DFT results

When HgCs2F4 (space group I4/mmm, no. 139) is calculated with r2SCAN, the calculated density is 5.75 g/cm³, the ΔE vs. competing phases is -8 meV per atom and the atomisation energy per atom is 3.17 eV per atom.

When wurtz-stannite CdCu2SiS4 is calculated with r2SCAN, the calculated density is 4.30 g/cm³, the ΔE vs. competing phases is -17 meV per atom and the atomisation energy per atom is 3.81 eV per atom. In the lab, it shows a density of 4.27 g/cm³ (orthorhombic, X-ray density).

When Os3ThNdSi3 (space group P4/nmm, no. 129) is calculated with PBEsol, the calculated density is 11.78 g/cm³ and the density of states at the Fermi level is 0.57 per eV per atom.

We ran r²SCAN+U on CaFe2TeF4 (space group R-3m) and found that its calculated density is 4.87 g/cm³ and its ΔE vs. competing phases is 136 meV per atom.

When FeMnBi2O6 (space group Cm, no. 8) is calculated with r²SCAN+rVV10, the calculated density is 8.00 g/cm³ and the atomisation energy per atom is 4.66 eV per atom.

We ran r2SCAN on VFeNiO5 (space group C2/c, no. 15) and found that its calculated density is 4.31 g/cm³, its ΔE vs. competing phases is 43 meV per atom and its atomisation energy per atom is 5.44 eV per atom.

When Co2Sr2O5 (space group Pmc21, no. 26) is calculated with r²SCAN+U, the calculated density is 5.17 g/cm³.

When HfAlLi3O5 (space group Cm, no. 8) is calculated with r2SCAN, the calculated density is 5.59 g/cm³, the ΔE vs. competing phases is 76 meV per atom and the atomisation energy per atom is 5.80 eV per atom.

When Os3RuHf4 (space group I4/mmm, no. 139) is calculated with r2SCAN, the calculated density is 16.90 g/cm³, the ΔE vs. competing phases is 1 meV per atom, the atomisation energy per atom is 7.81 eV per atom and the density of states at the Fermi level is 0.13 per eV per atom.

When anti-K2NiF4-type K4OBr2 is calculated with PBE, the calculated density is 2.41 g/cm³, the ΔE vs. competing phases is -4 meV per atom and the atomisation energy per atom is 2.80 eV per atom.

We ran r2SCAN on NbOsLi2O6 (space group R3, no. 146) and found that its calculated density is 6.37 g/cm³ and its atomisation energy per atom is 5.60 eV per atom.

We ran PBE on Rb3Sb2Br9 (space group P-3m1, no. 164) and found that its calculated density is 3.69 g/cm³, its ΔE vs. competing phases is 16 meV per atom and its atomisation energy per atom is 2.59 eV per atom.

We ran r2SCAN on BePt2PdCa2 (space group Cmcm, no. 63) and found that its calculated density is 9.31 g/cm³, its atomisation energy per atom is 4.72 eV per atom and its density of states at the Fermi level is 0.348 per eV per atom.

When HgLiO (space group R-3m, no. 166) is calculated with r2SCAN, the calculated density is 8.32 g/cm³ and the atomisation energy per atom is 2.79 eV per atom.

We ran r²SCAN+U on Tc2V3F15 (space group P1, no. 1) and found that its calculated density is 3.44 g/cm³, its ΔE vs. competing phases is 27 meV per atom and its density of states at the Fermi level is 0.13 per eV per atom.

When SiH2F2·H2O (space group P21, no. 4) is calculated with r²SCAN+D4, the calculated density is 1.66 g/cm³.

When PtLu (space group P63/mmc, no. 194) is calculated with PBE, the calculated density is 13.53 g/cm³, the ΔE vs. competing phases is 55 meV per atom, the atomisation energy per atom is 6.07 eV per atom and the density of states at the Fermi level is 0.36 per eV per atom.

We ran r2SCAN on AlMo2C MAX phase and found that its calculated density is 7.26 g/cm³, its ΔE vs. competing phases is 65 meV per atom, its atomisation energy per atom is 5.79 eV per atom and its density of states at the Fermi level is 0.43 per eV per atom.

When NbCsF6 (space group Fm-3m, no. 225) is calculated with PBE, the calculated density is 2.30 g/cm³, the ΔE vs. competing phases is 3 meV per atom and the atomisation energy per atom is 5.03 eV per atom.

We ran r2SCAN on CsFeTiO4 (space group Cc) and found that its calculated density is 3.75 g/cm³ and its atomisation energy per atom is 5.53 eV per atom.

When Os2HoB2 (space group Fddd, no. 70) is calculated with PBE, the calculated density is 12.89 g/cm³ and the density of states at the Fermi level is 0.31 per eV per atom.

We ran r2SCAN on FeAgF4 (space group R-3, no. 148) and found that its calculated density is 4.74 g/cm³ and its atomisation energy per atom is 3.96 eV per atom.

We ran r2SCAN on LiLuZnP2 (space group P3m1) and found that its calculated density is 5.79 g/cm³, its ΔE vs. competing phases is 39 meV per atom and its atomisation energy per atom is 3.90 eV per atom.

We ran r²SCAN+U+rVV10 on VCuCs2Cl6 (space group P-3m1, no. 164) and found that its calculated density is 3.78 g/cm³ and its ΔE vs. competing phases is -17 meV per atom.